Calculated properties

[PBE] TaV2CN2 [#156], lattice fixed to that of TaNb2CN2: mean density of states in a window of roughly ±0.2 eV centred on EF = 0.651 states/eV per atom, spin polarization P close to the Fermi level = -5.69 %, largest atomic spin magnetic moment = 0.125 μ_B
[PBEsol] Hf2Hg [#139]: mean density of states in a window of roughly ±0.2 eV centred on EF = 0.792 states/eV per atom, mean magnitude of the group velocity on the Fermi surface = 3.675 10⁵ m/s, ħω_p (directional average) = 4.130 eV, intraband plasma energy for polarisation parallel to the basal plane = 4.319 eV, unscreened plasma frequency along c = 3.724 eV, ρ0λ averaged over transport directions = 12.44 10⁻¹⁶ Ω m²